r2SCAN+rVV10 run on orthorhombic TaNb2Si6 (C222) (remark: doubtful: it includes the strain energy of another functional's geometry) finished: energy of formation = -0.53 eV/atom
DFT (r2SCAN) run on ZrMoN2 (P4/mmm) (remark: without LO-TO splitting) finished: top optical phonon = 490 cm-1